Computed values

## sapphire (Al<sub>2</sub>O<sub>3</sub>), Hg atom occupying an Al lattice site, charge +1, spin 1, about C3 symmetry, nucleus: Hg with 6 O at 2.06 to 2.17 Å, part of the defect and with the most spin
r²SCAN on HSE06 geometries results
remark: the isotropic part lacks core polarization
¹⁹⁹Hg isotropic hyperfine parameter a: -1104 MHz
anisotropic ¹⁹⁹Hg hyperfine constant b (A∥ = a + 2b): -10.7 MHz